Simulation summary

Formula; Space group; System; Method; Remark; Result
diamond cubic Si; Fd-3m; interstitial Au, in the lowest form on its migration path; HSE06 hybrid DFT; the same calculation in r2SCAN missed its lab check; "defect relaxation volume in charge state +1 at EF = E_VBM 18.4 Å3; relaxation volume ΔV_rel of the +1 charge state, Fermi energy at the conduction band edge 15.5 Å3"
W (wolfram); Im-3m; He trapped at a vacancy, He adjacent to 14 W; r2SCAN meta-GGA; not checked against measurements; "Eb of interstitial He to the vacancy (no ZPE, Eb > 0 for attraction) 4.82 eV; interstitial He–vacancy binding energy including zero-point energy (positive = attractive) 4.82 eV"
Sr₂TiO₄ in the Ruddlesden-Popper structure with lanthanum and sodium dopants on strontium sites (2 La and 2 Na in 4 formula units); -; lowest arrangement found, stress-free, space group Cmm2, the ideal Ruddlesden-Popper cell's axes a ≤ b; DFT-LDA; "not checked against measurements; includes local shifts around the defects"; "average polar displacement of Ti along a 0.000 Å; average polar shift of Ti in the b direction 0.000 Å; site-averaged Ti polar displacement δc 0.093 Å; formal-charge ionic polarization 7.4 μC/cm2"
C dangling bond (backed by three C, a C on a Si site of the top layer) with added F near the interface of SiO2 on the polar faces of 4H-SiC (model 4); -; 4H-SiC(0001) Si-face/SiO₂, interface no. 1, 1.1 Å on the semiconductor side; HISS; "one site in one model; the site was built around H, so may be tight; a lower structure may be missing; not checked against measurements"; "passivation energy (negative if exothermic) relative to molecular F₂, for EF at the 4H-SiC mid-gap -3.79 eV; passivation reaction energy (negative if exothermic) from HF, releasing 1/2 H2 (Fermi level at mid-gap of 4H-SiC) -0.75 eV"
Co(CO)₄ on Si-terminated CoSi₂(111) with 16.1 preadsorbed Si atoms per nm²; -; 1.12 nm² surface supercell; optB88-vdW//rev-vdW-DF2; the same calculation in rev-vdW-DF2 missed its lab check on clean surfaces; "adsorbate binding energy (negative = attractive) -1.69 eV; ΔΔE_ads vs. clean surface (positive = weaker binding) 0.12 eV"
hydroxylated m-HfO₂(-111) slab with 2.3 singly coordinated and 2.3 bridge-bonded OH groups per nm² of surface; -; "N atom (bonded to 3 C; one of 2 alike) of intact adsorbed 1,3-dimethylimidazol-2-ylidene, at a coverage of 0.76/nm²"; PBEsol ΔSCF on r²SCAN+rVV10 geometries; not checked against measurements; core-level N 1s binding-energy shift (relative to N bonded to 3 C in gaseous IMe) 0.41 eV
a-SiO₂ with an OH site density of 4.1 sites/nm²; -; "reaction [C11H19O2]* + Hf(NMe2)4 → NMe2* + [C11H19O2]Hf(NMe2)3* (Hf(NMe2)4 = tetrakis(dimethylamido)hafnium) at a full inhibitor layer of 2,2,6,6-tetramethyl-3,5-heptanedione (enol) (bound by Hthd + OH* → C11H19O2* + H2O; 1.4 per nm²), less one molecule per cell,, 1.45 nm² periodic slab, gas held at 10 Pa"; transition-state theory on rev-vdW-DF2//r²SCAN+rVV10; "not checked against measurements; from a constrained structure, not a true saddle; one patch of a glass that a learned potential made; the product can fall back, so it assumes a further step that takes 1 s; the slab has a lower form; with estimated vibrations"; "log10 of the net rate per site in s⁻¹ at 150 °C, for this reaction in the absence of competing ones -32.7; log10 of the net rate per site in s⁻¹ at 250 °C, for this reaction in the absence of competing ones -30.0; log10 of the net rate per site in s⁻¹ at 350 °C, for this reaction in the absence of competing ones -28.1"
OH adsorbed on bare TiN(111), ending in Ti; -; coverage 1.08 per nm², reacted: split into O (on Ti) and H (on Ti), 1 O-H bond opened; RPBE; "the same calculation in r2SCAN+rVV10 missed its lab check; the slab's magnetism is unchecked; other products may be lower"; adsorption energy of the reacted state relative to the gas-phase molecule (negative if exothermic) -6.78 eV
the gas-phase dissociation Mo(NMe2)⁺ → Mo⁺ + NMe2; -; -; ωB97M-V//ωB97X-D3(BJ); not checked against measurements; ΔE_diss(0 K) 2.96 eV
(010) 180° domain wall in orthorhombic Pca21 Hf₀.₅Zr₀.₅O₂; -; with the tetragonal pattern reversed and the polar layers shifted by half a cell, cations ordered in planes that alternate along c, at +2% biaxial strain across the polar axis; DFT (PBEsol); not checked against measurements; change of P across the DW, with O remaining inside its cation tetrahedron 93.8 μC/cm2
4H-carborundum; P6₃mc; (N_C + As_Si) complex, 4H polytype, charge state 0, point group Cs; r2SCAN meta-GGA; -; "mean separation of the defect's nitrogen atom from 3 neighbouring silicon atoms 1.755 Å; total spin magnetic moment 0 μ_B"
monoclinic P21/c ZrO₂ with 3.12% cation-site Mg doping and 1.56% of O sites vacant for charge compensation; -; εxx = εyy = +3% referred to the polar phase's (001) plane, this phase's own lowest-energy orientation, one SQS realization, Zr₃₁MgO₆₃; r²SCAN+rVV10; not checked against measurements; computed electronic band gap (counting any defect levels) 4.0 eV
amorphous indium gallium zinc oxide with an atomic ratio of In:Ga:Zn = 4:1:1; -; Zn atom (bonded to 4 O at 1.97 to 2.05 Å), pristine, quenched model 4; r²SCAN with semicore states; "such values missed their lab check; a learned potential made the glass"; C_Q(⁶⁷Zn) -17.0 MHz
gas-phase dissociative electron attachment e⁻ + InCl2(NHtBu) → InCl(NHtBu)⁻ + Cl; -; -; PBE0-D3(BJ)//ωB97X-D3(BJ); not checked against measurements; thermochemical threshold at 0 K 1.30 eV
the gas-phase dissociative electron attachment e⁻ + TaF2(OH) → TaF(OH) + F⁻; -; -; PBE0-D3(BJ)//ωB97X-D3(BJ); "not checked against measurements; a ground state's spin is unsure"; thermochemical threshold at 0 K 3.15 eV
Ge-doped polar orthorhombic ZrO₂ (Pca2₁) with Ge on 6.25% of cation sites; -; (111) film, εxx = εyy = -2%, single SQS cell (Zr₃₀Ge₂O₆₄); r²SCAN+rVV10; -; "cell volume normalized per cation site 33.12 Å3; mean polar displacement of the anions from their fluorite sites 0.243 Å; σ∥ (mean in-plane stress, tensile positive) -7.9 GPa"
oxygen vacancy complexed with NH in the vicinity of the SiO₂/InGaZnO₄ interface (both amorphous, model 2); -; 2.3 Å into the a-InGaZnO₄ from interface 1; HISS; "one site in one model; the passivant doesn't stay bonded at the defect; includes a wider rearrangement of the stack; an unsure charge correction; the same calculation in HSE06 missed its lab check"; "(+4/+3) charge transition level above the VBM of amorphous InGaZnO₄ 1.32 eV; (+3/+2) charge transition level above the VBM of amorphous InGaZnO₄ 2.12 eV"
clean (111) facet of Cu; -; "reaction Ru(EtCp)2 → C14H17Ru* + H* (by C-H scission; Ru(EtCp)2 = bis(ethylcyclopentadienyl)ruthenium) at a full inhibitor layer of hexanethiol (bound by HexSH → C6H13S* + ½ H2; 6.1 per nm²), 1.48 nm² periodic slab, gas held at 10 Pa"; transition-state theory on r²SCAN+rVV10; "not checked against measurements; a surface atom is drawn up, over an unknown barrier; from a constrained structure, not a true saddle; with estimated vibrations"; "Arrhenius activation energy of the reaction from the adsorbed state at 250 °C 5.96 eV; log10 of the frequency factor for reaction of the adsorbed molecule in s⁻¹ at 250 °C 13.9; decadic logarithm of the rate coefficient in s⁻¹ for reaction out of the adsorbed state at 250 °C -43.5; log10 of the reactive sticking probability at 250 °C -58.5"
amorphous Ta2O5 with 4.7 OH per nm²; -; "reaction [C2H5O]* + Ru(tmm)(CO)3 → [C2H5O]Ru(tmm)(CO)2* + CO (Ru(tmm)(CO)3 = tricarbonyl(trimethylenemethane)ruthenium) at a full inhibitor layer of ethanol (bound by EtOH + OH* → C2H5O* + H2O; 4.7 per nm²), less one molecule per cell,, 1.27 nm² cell, gas at 10 Pa"; transition-state theory on optB88-vdW//r²SCAN+rVV10; "not checked against measurements; an unconfirmed saddle; one patch of a glass that a learned potential made; the slab has a lower form; with estimated vibrations"; "log10 of the net rate per site in s⁻¹ at 150 °C, for this reaction in the absence of competing ones -13.4; log10 of the net rate per site in s⁻¹ at 250 °C, for this reaction in the absence of competing ones -11.1; log10 of the net rate per site in s⁻¹ at 350 °C, for this reaction in the absence of competing ones -9.5"
gas-phase reaction PH2(NEt2) → PH2 + NEt2; -; -; a collision-limit estimate on CCSD(T)//PBE0-D3(BJ); not checked against measurements; "log₁₀ of the upper-bound high-pressure-limit rate coefficient in s⁻¹ at 200 °C -10.9; log₁₀ of the upper-bound high-pressure-limit rate coefficient in s⁻¹ at 300 °C -5.7; log₁₀ of the upper-bound high-pressure-limit rate coefficient in s⁻¹ at 400 °C -2.1"
the aqueous cleavage of the Si-O bond of SiF3-OSiH3 (a cluster model of SiO2) by HF2⁻ with NH4⁺; -; 3 further explicit waters, etchant at 1 mol/L, its parts already together, associative path; r²SCAN-D4/SMD//B3LYP-D4; this method missed its lab check; "ΔG‡ at 25 °C (maximum rise in G from the reactants or any prior minimum) 21.9 kJ/mol; log10 of the Eyring rate constant per bond (s⁻¹) at 25 °C and 1 M preassociated etchant 9.0"
Be/Sn co-substituted wurtzite GaN with cation-site fractions of 16.7% Be and 16.7% Sn; -; zero pressure, one Ga₃₂Be₈Sn₈N₄₈ SQS; DFT (PBEsol); not checked against measurements; c-axis longitudinal acoustic velocity with piezoelectric stiffening 7.62 km/s
dissociation of adsorbed Al(Me-amd)(C₂H₅)₂ into adsorbed Al(C₂H₅)₂ and adsorbed Me-amd on the Al/Co-terminated (110) surface of CoAl; -; Me-amd: N,N'-dimethylacetamidinate; r²SCAN+rVV10//rev-vdW-DF2; "this method puts whole depositions too far uphill; the slab's lower magnetic state isn't used"; reaction energy at infinite separation of the adsorbed species -0.37 eV
substitutional La at the Al site in an amorphous Al₂O₃ stack between TaN(001) electrodes with 4.8 extra O/nm²; -; 2.6 Å from the electrode's outermost atomic layer at interface 1, bonded to 4 O, 8.0×10¹³ cm⁻²; r2SCAN meta-GGA; "one site in one model; includes a wider rearrangement of the stack; only its sign was checked against measurements"; ΔΦB,n (> 0 when the effective work function increases) 0.35 eV